{"formula": "N_O near the a-SiO2/a-InGaZnO4 interface", "case": "a-InGaZnO4 side, 0.8 Å from interface 1, local coordination 1 Ga + 1 In + 1 Si", "xc": "TASK", "remark": "one site in one model; shallow levels aren't counted; includes a wider rearrangement of the stack; a more oxidized form may be more stable", "lowest-formation-energy charge state with the Fermi level at the valence band edge of amorphous InGaZnO4 [e]": 5, "stable charge state at the CBM of amorphous InGaZnO4 [e]": -1}